Calculated properties

At the r2SCAN level, SrAu2Ga2 in P4/nmm shows a bandwidth of hyperbolic dispersion of 0.00 eV and a mean imaginary dielectric constant ε₂ due to interband transitions at wavelengths of 800 to 2500 nm of 40.

At the r2SCAN level, LaCuAlSi2 in I-4m2 shows a bandwidth of hyperbolic dispersion of 0.00 eV and a mean imaginary dielectric constant ε₂ due to interband transitions at wavelengths of 800 to 2500 nm of 31.

According to r2SCAN, Ti2Fe3Al in P63/mmc has a bandwidth of hyperbolic dispersion of 0.00 eV and a mean imaginary dielectric constant ε₂ due to interband transitions at wavelengths of 800 to 2500 nm of 44.

At the r2SCAN level, Sr2Ag4InAl3 in P-4m2 shows a bandwidth of hyperbolic dispersion of 0.00 eV and a mean imaginary dielectric constant ε₂ due to interband transitions at wavelengths of 800 to 2500 nm of 34.

According to r2SCAN, Sr2Cu3AgGe4 in P-4m2 has a bandwidth of hyperbolic dispersion of 0.00 eV and a mean imaginary dielectric constant ε₂ due to interband transitions at wavelengths of 800 to 2500 nm of 30.

At the r2SCAN level, Ag2AuZnGa in P21/m shows a bandwidth of hyperbolic dispersion of 0.00 eV and a mean imaginary dielectric constant ε₂ due to interband transitions at wavelengths of 800 to 2500 nm of 48.

According to r2SCAN, NiRh2In3 in P-3m1 has a bandwidth of hyperbolic dispersion of 0.00 eV and a mean imaginary dielectric constant ε₂ due to interband transitions at wavelengths of 800 to 2500 nm of 20.

At the r2SCAN level, Mg4Pd2Sn3 in C2/m shows a bandwidth of hyperbolic dispersion of 0.00 eV and a mean imaginary dielectric constant ε₂ due to interband transitions at wavelengths of 800 to 2500 nm of 41.